Calculated properties

## Au2AsTe (Cm)
r2SCAN+rVV10 results
volume: 23.5 Å³ per atom

## Li2Ba2TcO6 (R-3m)
HSE06 results
calculated least direct gap: 1.46 eV

## La3PuS8Tl4 (R-3m)
r2SCAN+rVV10 results
sizes of spin moments (with spin-orbit coupling, Pu): 4.55 μB

## Ba2NiPdN (P4/mmm)
r2SCAN results
unscreened plasma energy of free electrons: 3.05 eV
least unscreened plasma energy over polarisations: 1.79 eV
lowest plasmon: 7.26 eV
sunlight absorbed by an opaque piece: 55 %
daylight through a 10 nm film: 34 %
width of hyperbolic range: 0.00 eV

## RhTa2V (Ama2)
r2SCAN results
elastic constant (C11): 461 GPa
elastic constant (C12): 120 GPa
elastic constant (C13): 121 GPa
elastic constant (C22): 377 GPa
elastic constant (C23): 203 GPa
elastic constant (C33): 378 GPa

## F4KTl (P3_1)
r2SCAN results
electron density of states mass: 0.58 m_e
effective density of conduction states at 300 K: 1.1e+19 per cm³
distance to the next conduction band: 1.18 eV
hole mass: 48 m_e
hole density of states mass: 22 m_e
effective density of valence states at 300 K: 2.6e+21 per cm³

## Mn3Co (I4/mmm)
r2SCAN results
formation energy: -0.10 eV per atom

## Ca2Ni3Si4Zn (P-4m2)
r2SCAN results
permittivity at 633 nm (ε1): -5.2
permittivity at 633 nm (ε2): 10

## C14H8Cd3N10S6 (P-1)
r2SCAN+rVV10 results
bulk over shear modulus: 2.46
longitudinal sound speed: 3.22 km/s
transverse sound speed: 1.65 km/s
mean sound speed: 1.85 km/s
Debye temperature: 225 K
minimum lattice thermal conductivity: 0.60 W/(m K)

## Y3CoIn3Sn2 (P-62m)
r2SCAN results
electrons per atom (filled shells, In 5p): 2.2
band centre from the Fermi level (filled shells, In 5p): -3.37 eV
electrons per atom (filled shells, Sn 5s): 1.3
band centre from the Fermi level (filled shells, Sn 5s): -8.05 eV
electrons per atom (filled shells, Sn 5p): 3.0
band centre from the Fermi level (filled shells, Sn 5p): -2.82 eV

## Al16Ru7Sc6 (Fm-3m)
r2SCAN results
interband ε2 (3 eV): 9.6
interband ε2 (5 eV): 8.2

## PuScSe2 (R-3m)
r2SCAN results
permittivity at 633 nm (ε1): -5.4
permittivity at 633 nm (ε2): 8.2